| formula | space group | system | theory | electron work function [eV] |
|---|---|---|---|---|
| VW | Cmmm, No. 65 | (010) surface, film thickness 8.8 Å | DFT-PBE | 4.78 |